First-principles data

At the harmonic transition-state theory on optB88-vdW//rev-vdW-DF2 level, the reaction Cu(acac)* → Cu(CH3C(O)CHC(CH2)O)* + H* on Cu(111) (acac: acetylacetonate) (remark: the same calculation in rev-vdW-DF2 missed its lab check on barriers) shows a log10 of the forward rate coefficient in s⁻¹ at 200 °C of -0.7, a log10 of the forward rate coefficient in s⁻¹ at 300 °C of 1.5, a log10 of the forward rate coefficient in s⁻¹ at 400 °C of 3.1 and a log10 k_b (s⁻¹ per site, unit coverages) at 300 °C of 7.4. According to PBEsol, wz-AlN alloyed with P at an anion fraction of 4.17% (variable-cell relaxation to zero stress, Al48P2N46 supercell, single-domain state) (remark: not checked against measurements) has an elastic modulus C11 of 358 GPa, an elastic modulus C12 of 133 GPa, an elastic modulus C13 of 101 GPa, an elastic modulus C33 of 344 GPa and an elastic modulus C44 of 104 GPa. At the r2SCAN level, an O atom (neighbours Ga at 1.89 Å (which has 4 O), Ga at 1.94 Å (4 O), Zn at 2.05 Å (4 O), Zn at 2.12 Å (4 O); 1.91 Å from the defect) at an O vacancy (charge +1; the missing O was bonded to 1 In, 1 Ga and 1 Zn; nearest metals Ga at 1.6 Å, Zn at 1.8 Å, In at 2.0 Å, Zn at 3.4 Å and In at 3.4 Å) in amorphous InGaZnO4 generated with a cooling rate of 3 K/ps (remark: a learned potential made the glass; this form is never the stable one in HSE06) shows a spin-up minus spin-down s-electron count in the atomic PAW sphere of 0.012 electrons and a p spin population ρ_p inside the atom's PAW sphere of 0.057 electrons. According to HSE06, a silicon interstitial (Si_i) in indium aluminum arsenide (In3AlAs4) in P-43m (ordered alloy, elemental reference states for all atomic chemical potentials) (remark: a lower state may be missing; not checked against measurements) has a defect formation energy with E_F halfway between the VBM and CBM of 2.69 eV, a favored charge state for the Fermi level at the gap center of 2 e and a charge-state +2 formation energy (E_F at the VB maximum) of 1.66 eV. According to PBEsol ΔSCF on r2SCAN+rVV10 geometries, a Cl atom (in Cl2HHfO; bonded to Hf; accepting an H bond from O; Cl-Hf 2.46 Å) of the adsorbed product of the step O-HfCl3* + H2O → O-HfCl2(OH)* + HCl (earlier: HfCl4 binds at O-H and loses Cl as HCl) on hydroxyl-terminated α-Al2O3(0001) at a bridging OH coverage of 15.3 nm⁻² (at a coverage of 0.73/nm²) (remark: its lab check passed, but had no case like this; the product may have lower forms) has a BE(Cl 2p3/2) relative to E_vac of the surface prior to adsorption (single-line experimental calibration) of 202.60 eV. According to r2SCAN, Ti on Si sites of the (101) twin boundary in the C54 polymorph of TiSi2 (solute loading 1.24 atoms nm⁻², a the shortest axis, c the longest) (remark: not checked against measurements) has a ΔE_seg, most stable site, referenced to the like site in bulk TiSi2 (negative for binding) of -0.68 eV. At the r2SCAN level, an iron interstitial (Fe_i) in zinc blende SiGe (alloy with ordered site occupancy, spin-only moment 3 μ_B at charge state +1, 2 μ_B at charge state 0) (remark: such values missed their lab check) shows a relaxation energy in charge state +1, from the equilibrium geometry of charge state 0 of 0.09 eV, an electron–phonon coupling strength (Huang–Rhys factor) in charge state +1, from the geometry of charge state 0 of 5.0, an effective harmonic phonon energy of the q = +1 potential energy curve in the +1/0 configuration coordinate diagram of 18 meV, a relaxation energy in charge state 0, from the equilibrium geometry of charge state +1 of 0.10 eV, an electron–phonon coupling strength (Huang–Rhys factor) in charge state 0, from the geometry of charge state +1 of 5.0 and an effective harmonic phonon energy of the q = 0 potential energy curve in the +1/0 configuration coordinate diagram of 19 meV. At the r2SCAN+rVV10 level, the reaction SiH4(g) → SiH3* + H* (dissociative adsorption; SiH3 goes to the Sn atom and H to the Ge atom) at the two atoms of one dimer (bare Ge and bare Sn) on clean Ge(001)-2×1 (2.56 nm² cell) shows a zero-point energy correction to the adsorption energy before reaction of 0.03 eV. At the detailed balance with unit sticking on RPBE//rev-vdW-DF2 level, H2O adsorbed on N-terminated ε-TaN(10-11) (remark: the same calculation in rev-vdW-DF2 missed its lab check on binding energies) shows a log10 k_des(200 °C) in s⁻¹ of 7.8, a log10 k_des(300 °C) in s⁻¹ of 9.1 and a log10 k_des(400 °C) in s⁻¹ of 10.0. According to rev-vdW-DF2 on r2SCAN+rVV10 geometries, lone gallium atom on a free-standing one-layer h-BN membrane with a 21.8° pentagon/heptagon tilt grain boundary of the B-B bonded type (remark: the same calculation in r2SCAN+rVV10 missed its lab check) has an E_sheet + E_free atom − E_sheet+atom at the most stable site of 1.02 eV, a transition-state energy relative to the isolated atom, for passage through the sheet of 3.74 eV, an energy change from an adatom on the pristine sheet to the most stable site of -0.71 eV and an energy change from an adatom on the pristine sheet to the transition state for crossing the sheet of 4.05 eV. According to r2SCAN, an O atom (bonded to 3 Ga; 1.78 Å from the defect) at interstitial H (charge +1; as a hydroxyl; nearest metals Ga at 2.3 Å, Ga at 2.4 Å, Ga at 2.5 Å, Ga at 2.8 Å and Ga at 3.4 Å) in amorphous ternary oxide containing indium and gallium in a mole ratio of 1 to 5 (remark: such values missed their lab check; a learned potential made the glass; includes a lasting rearrangement of the glass) has a ¹⁷O QCC (C_Q) of 4.29 MHz and a η_Q of 0.19. According to unimolecular rate theory on PBE0-D3(BJ), gaseous TiBr3 (10 Pa in 100 Pa of N2) (remark: the same calculation in ωB97M-V missed its lab check on main-group rates) has an upper bound on the total one-step unimolecular decomposition rate constant, as log10(k/s⁻¹), at 100 °C of -36.0, an upper bound on the total one-step unimolecular decomposition rate constant, as log10(k/s⁻¹), at 200 °C of -25.7, an upper bound on the total one-step unimolecular decomposition rate constant, as log10(k/s⁻¹), at 300 °C of -19.2 and an upper bound on the total one-step unimolecular decomposition rate constant, as log10(k/s⁻¹), at 400 °C of -14.6.